compound & space group & method & result \\
\hline
PdSe6Ti3 & R-3, #148 & Meep, on r²SCAN+rVV10 & wire-grid PER at 365 nm 23.6 dB; wire-grid transmittance T at λ = 365 nm 66 % \\
Ga3Y4Zn & Pmm2, #25 & DFT (r2SCAN) & calculated density 5.48 g/cm³; energy relative to competing phases 21 meV per atom; density of states at the Fermi level 0.66 per eV per atom \\